Calculated properties

We ran PET-OMat-S+D3(BJ) (machine-learned potential) on GaScYN3 (P3m1, trigonal) ((0001) plane strained biaxially by -1.5%) and found that its energy relative to the unstrained cell is 6.869 meV/atom and its mean in-plane stress, positive in tension is -6.542 GPa. When Mo2WNbTa2 (Cmm2, orthorhombic) ((100) plane strained biaxially by -1%) is calculated with SevenNet-l3i5 (machine-learned potential), the energy relative to the unstrained cell is 2.454 meV/atom and the mean in-plane stress, positive in tension is -2.296 GPa. We ran rev-vdW-DF2 on Sn5MgO6 (P4mm, tetragonal) ((001) plane strained biaxially by +1.5%) and found that its energy relative to the unstrained cell is 3.806 meV/atom and its mean in-plane stress, positive in tension is 2.357 GPa. We ran MACE-MPA-0+D3(BJ) (machine-learned potential) on Cu2CdSnO4 (C2/m) (+2% biaxial strain in the (001) plane) and found that its energy relative to the unstrained cell is 6.787 meV/atom and its mean in-plane stress, positive in tension is 3.782 GPa. When AlBaGeH (P3m1, trigonal) ([0001] axis strained uniaxially by -0.75%) is calculated with r²SCAN, the energy relative to the unstrained cell is 0.333 meV/atom and the uniaxial stress, positive in tension is -0.489 GPa. When tetragonal TiPbO3 (P4mm, tetragonal) ((001) plane strained biaxially by +2.4%) is calculated with PBEsol+U, the energy relative to the unstrained cell is 10.55 meV/atom and the mean in-plane stress, positive in tension is 5.836 GPa. We ran PBEsol on SnGe3 (P3m1) (+1.5% shear strain between [1-100] and [11-20]) and found that its energy relative to the unstrained cell is 0.612 meV/atom and its shear stress is 0.439 GPa. When Ba2TiSnO6 (P4/mmm) (+2% biaxial strain in the (001) plane) is calculated with rigid-ion Morse (force field), the energy relative to the unstrained cell is 8.004 meV/atom and the mean in-plane stress, positive in tension is 4.618 GPa. We ran MACE-MPA-0 (machine-learned potential) on spinel CoCr2O4 (Fd-3m) (-1.6% biaxial strain in the (001) plane) and found that its energy relative to the unstrained cell is 3.901 meV/atom and its mean in-plane stress, positive in tension is -3.667 GPa. We ran MACE-MPA-0+D3(BJ) (machine-learned potential) on LuLaO3 (C2/m, monoclinic) (uniaxial ε_[100] = +2%, ε_⊥ = 0) and found that its energy relative to the unstrained cell is 3.465 meV/atom and its uniaxial stress, positive in tension is 3.713 GPa. We ran MACE-MPA-0 (machine-learned potential) on WHfTe8 (P422, tetragonal) ((001) plane strained biaxially by -0.75%) and found that its energy relative to the unstrained cell is 1.051 meV/atom and its mean in-plane stress, positive in tension is -0.759 GPa. When FeNiB (Ima2) (+1.2% biaxial strain in the (001) plane) is calculated with PET-OMat-S (machine-learned potential), the energy relative to the unstrained cell is 2.572 meV/atom and the mean in-plane stress, positive in tension is 3.821 GPa. When SnZnO3 (P2/c, monoclinic) ((001) plane strained biaxially by -2%) is calculated with MACE-MPA-0+D3(BJ) (machine-learned potential), the energy relative to the unstrained cell is 6.836 meV/atom and the mean in-plane stress, positive in tension is -4.901 GPa. When SnSi2O6 (C2, monoclinic) ((001) plane strained biaxially by -1.6%) is calculated with PBEsol, the energy relative to the unstrained cell is 2.117 meV/atom and the mean in-plane stress, positive in tension is -0.982 GPa. When cristobalite-like BPO4 (uniaxial ε_[100] = +1%, ε_⊥ = 0) is calculated with PBE, the energy relative to the unstrained cell is 0.300 meV/atom and the uniaxial stress, positive in tension is 1.485 GPa. When TaNb7C4N4 (C2) (+2.4% biaxial strain in the (001) plane) is calculated with MACE-MPA-0 (machine-learned potential), the energy relative to the unstrained cell is 13.38 meV/atom and the mean in-plane stress, positive in tension is 7.416 GPa.